Computed values

- hexagonal La3ScGe3 (P-6m2), Mg_Sc defect, 1 in every 4 substituted: PET-OMat-S (machine-learned potential) substitution energy -0.11 eV
- BaBiO2Cl (Cmcm): r²SCAN+D3(BJ) average volume per atom 21.6 Å3/atom
- triclinic Ga5InP5As (P1): SevenNet-l3i5+D3(BJ) (machine-learned potential) average volume per atom 21.7 Å3/atom
- trigonal Ba2TiNbS6 (P-3m1): DFT (PBEsol) electronic density of states near the Fermi level (within about 0.2 eV) 0.111 states/eV per atom